the reaction Mo(C6H6)2* + O* → Mo(cyclo[CCHCHCHCHCH])(C6H6)* + OH* on Mo(321) precovered with 10.8 O per nm², 1.67 nm² cell / rev-vdW-DF2 (remark: the barrier may be too high, as the path starts above the reactants' lowest state) / stretched C-H bond length in the TS geometry (bond breaking) 1.44 Å / hydrogen-oxygen distance in the activated complex (bond being formed) 1.18 Å / TS imaginary mode frequency with a frozen slab (absolute value) 1027 cm⁻¹ / net Bader charge on the adsorbate in the activated complex -0.38 e / zero-point energy contribution to the forward activation barrier -0.16 eV
reaction Rh(acac)(cod)* → Rh(CH3C(O)CHC(CH2)O)(cod)* + H* on Rh(211) precovered with 11.2 H per nm², 1.78 nm² cell, acac: acetylacetonate, cod: 1,5-cyclooctadiene / rev-vdW-DF2 / stretched C-H bond length in the TS geometry (bond breaking) 1.46 Å / TS imaginary mode frequency with a frozen slab (absolute value) 888 cm⁻¹ / net Bader charge on the adsorbate in the activated complex -0.09 e / zero-point energy contribution to the forward activation barrier -0.04 eV
CHOH(ads) → COH(ads) + H(ads) on C54-TiSi2(131) (Si/Ti termination, a < b < c) / rev-vdW-DF2 / stretched C-H bond length in the TS geometry (bond breaking) 1.65 Å / TS imaginary mode frequency with a frozen slab (absolute value) 1064 cm⁻¹ / net Bader charge on the adsorbate in the activated complex -1.46 e / zero-point energy contribution to the forward activation barrier -0.13 eV
the reaction CH2C(O)CHCHCHC* + O* → CH2C(O)CCHCHC* + OH* on Pt(111) / rev-vdW-DF2 / stretched C-H bond length in the TS geometry (bond breaking) 1.25 Å / hydrogen-oxygen distance in the activated complex (bond being formed) 1.35 Å / TS imaginary mode frequency with a frozen slab (absolute value) 801 cm⁻¹ / net Bader charge on the adsorbate in the activated complex -0.80 e / zero-point energy contribution to the forward activation barrier -0.14 eV
reaction Co(Me-amd)2* → Co(CH3NC(CH3)NCH2)(Me-amd)* + H* on Co/Si-terminated CoSi(100) precovered with 10.2 H per nm², 1.56 nm² cell, Me-amd: N,N'-dimethylacetamidinate / rev-vdW-DF2 (remark: the barrier may be far too high, as the path may not begin at the reactant's lowest pose) / stretched C-H bond length in the TS geometry (bond breaking) 1.59 Å / TS imaginary mode frequency with a frozen slab (absolute value) 814 cm⁻¹ / net Bader charge on the adsorbate in the activated complex -0.84 e / zero-point energy contribution to the forward activation barrier -0.18 eV
reaction Ni(iPr-dad)2* → Ni(CH3CH(CH3)NCHCHNC(CH3)CH3)(iPr-dad)* + H* on Ni/Si-terminated NiSi(111) precovered with 3.9 CH3 per nm², 1.54 nm² cell, iPr-dad: 1,4-diisopropyl-1,4-diazabutadiene / rev-vdW-DF2 / stretched C-H bond length in the TS geometry (bond breaking) 1.54 Å / TS imaginary mode frequency with a frozen slab (absolute value) 647 cm⁻¹ / net Bader charge on the adsorbate in the activated complex -0.58 e / zero-point energy contribution to the forward activation barrier -0.17 eV
the reaction CH3CHCH* → CH3CCH* + H* on Al/Cu-terminated η2-CuAl(001) (axes b < c < a) / rev-vdW-DF2 / stretched C-H bond length in the TS geometry (bond breaking) 1.69 Å / TS imaginary mode frequency with a frozen slab (absolute value) 769 cm⁻¹ / net Bader charge on the adsorbate in the activated complex -1.88 e / zero-point energy contribution to the forward activation barrier -0.16 eV
Ru(acac)3* → Ru(CH3C(O)CHC(CH2)O)(acac)2* + H* on Zn-modified Ru(0001) (Zn coverage 15.7 nm⁻²), 1.59 nm² cell, acac: acetylacetonate / rev-vdW-DF2 / stretched C-H bond length in the TS geometry (bond breaking) 1.67 Å / TS imaginary mode frequency with a frozen slab (absolute value) 1127 cm⁻¹ / net Bader charge on the adsorbate in the activated complex -0.78 e / zero-point energy contribution to the forward activation barrier -0.24 eV
dissociation of adsorbed Co(CH2CHCH2)(CO)3 into Co(CH2CHCH)(CO)3* and H* on Si-terminated CoSi2(111) bearing 2.7 N(CH3)2 per nm², 1.49 nm² surface supercell / rev-vdW-DF2 / stretched C-H bond length in the TS geometry (bond breaking) 1.60 Å / TS imaginary mode frequency with a frozen slab (absolute value) 764 cm⁻¹ / net Bader charge on the adsorbate in the activated complex -1.30 e / zero-point energy contribution to the forward activation barrier -0.16 eV
reaction (Cp)* → cyclo[CCHCHCHCH]* + H* on Si-terminated HfSi(210) (axes b < c < a) / rev-vdW-DF2 / stretched C-H bond length in the TS geometry (bond breaking) 1.59 Å / TS imaginary mode frequency with a frozen slab (absolute value) 1157 cm⁻¹ / net Bader charge on the adsorbate in the activated complex -1.09 e / zero-point energy contribution to the forward activation barrier -0.19 eV
reaction (MeCp)* → cyclo[C(CH2)CHCHCHCH]* + H* on Si-terminated ZrSi2(021) (axes c < a < b) / rev-vdW-DF2 / stretched C-H bond length in the TS geometry (bond breaking) 1.68 Å / TS imaginary mode frequency with a frozen slab (absolute value) 730 cm⁻¹ / net Bader charge on the adsorbate in the activated complex -1.22 e / zero-point energy contribution to the forward activation barrier -0.16 eV
hydrogen transfer to the surface (N(CH3)2* → CH3NCH2* + H*) on θ-CuAl2(001) with Al termination and an initial O adatom density of 13.7 nm⁻², 1.46 nm² surface supercell / rev-vdW-DF2 (remark: the layer has a lower arrangement that the search missed; the barrier may be too high, as the path starts above the reactants' lowest state; the surface itself rearranges; counts from the reactant's rearranged layer; the top may be too high, as its layer is in a higher form than the reactant's; may include a further rebuilding of the surface) / stretched C-H bond length in the TS geometry (bond breaking) 1.66 Å / TS imaginary mode frequency with a frozen slab (absolute value) 253 cm⁻¹ / net Bader charge on the adsorbate in the activated complex -0.76 e / zero-point energy contribution to the forward activation barrier -0.15 eV
surface reaction CH3NC(CH3)NCH_ads → CH2NC(CH3)NCH_ads + H_ads on RuAl(110), Al/Ru termination / rev-vdW-DF2 / stretched C-H bond length in the TS geometry (bond breaking) 1.50 Å / TS imaginary mode frequency with a frozen slab (absolute value) 848 cm⁻¹ / net Bader charge on the adsorbate in the activated complex -1.30 e / zero-point energy contribution to the forward activation barrier -0.17 eV
the reaction cyclo[CCCHCHCHCH]* → cyclo[CCCCHCHCH]* + H* on Si/Ti-terminated Ti5Si3(0001) / rev-vdW-DF2 (remark: the program warned about an electronic state) / stretched C-H bond length in the TS geometry (bond breaking) 1.73 Å / TS imaginary mode frequency with a frozen slab (absolute value) 861 cm⁻¹ / net Bader charge on the adsorbate in the activated complex -2.21 e / zero-point energy contribution to the forward activation barrier -0.18 eV
Ir(CH2CHCH2)(CO)3* + O* → Ir(CH2CCH2)(CO)3* + OH* on Ir(211) (7.7 O/nm² precoverage), 1.82 nm² surface supercell / rev-vdW-DF2 (remark: the barrier may be too high, as the path starts above the reactants' lowest state) / stretched C-H bond length in the TS geometry (bond breaking) 1.34 Å / hydrogen-oxygen distance in the activated complex (bond being formed) 1.36 Å / TS imaginary mode frequency with a frozen slab (absolute value) 1525 cm⁻¹ / net Bader charge on the adsorbate in the activated complex -0.77 e / zero-point energy contribution to the forward activation barrier -0.18 eV
the reaction CH2NH2* → CHNH2* + H* on Al-terminated NiAl(100) / rev-vdW-DF2 / stretched C-H bond length in the TS geometry (bond breaking) 1.80 Å / TS imaginary mode frequency with a frozen slab (absolute value) 527 cm⁻¹ / net Bader charge on the adsorbate in the activated complex -0.88 e / zero-point energy contribution to the forward activation barrier -0.18 eV
reaction (Cp)* → cyclo[CCHCHCHCH]* + H* on Si-terminated NiSi2(111) precovered with 7.8 O per nm², 1.15 nm² surface supercell / rev-vdW-DF2 (remark: the layer has a lower arrangement that the search missed; the surface itself rearranges; counts from the reactant's rearranged layer; the search may have missed a lower arrangement of the layer; may include a further rebuilding of the surface) / stretched C-H bond length in the TS geometry (bond breaking) 1.66 Å / TS imaginary mode frequency with a frozen slab (absolute value) 1368 cm⁻¹ / net Bader charge on the adsorbate in the activated complex -1.07 e / zero-point energy contribution to the forward activation barrier -0.19 eV
reaction Me-amd* → CH3NC(CH3)NCH2* + H* on Al-terminated Ni2Al3(10-11), Me-amd: N,N'-dimethylacetamidinate / rev-vdW-DF2 / stretched C-H bond length in the TS geometry (bond breaking) 1.65 Å / TS imaginary mode frequency with a frozen slab (absolute value) 690 cm⁻¹ / net Bader charge on the adsorbate in the activated complex -2.44 e / zero-point energy contribution to the forward activation barrier -0.20 eV